DFT results

C [Fd-3m], carbon–beryllium complex (C_i–Be_C), charge -1, spin 1/2, about C1 symmetry, nucleus: C with 4 C at 1.45 to 1.58 Å, 2.15 Å from the atom with the most spin; DD-PBE0 on HSE06 geometries (remark: this charge is never the stable one); A_iso(¹³C): 75.1 MHz; dipolar ¹³C hyperfine coupling constant T (A∥ = a_iso + 2T): 5.38 MHz; atomic spin population (Voronoi partitioning): 0.043 electrons
4H-SiC, silicon self-interstitial (Si_i), 4H polytype, charge +1, spin 1/2, about C1 symmetry, nucleus: C with 4 Si at 1.87 to 1.90 Å, 6.64 Å from the atom with the most spin; PBEsol on HSE06 geometries (remark: this charge is never the stable one; probably depends on the cell's size; sensitive to the k-mesh; rough, as it's sensitive to the k-mesh); A_iso(¹³C): 28.3 MHz; dipolar ¹³C hyperfine coupling constant T (A∥ = a_iso + 2T): -0.27 MHz